Simulation summary

compound & space group & method & remark & E$_f$ [eV per atom] \\
\hline
Ni2Cu2Al & I4/mmm & MS0 & doubtful: it includes the strain energy of another functional's geometry & -0.26 \\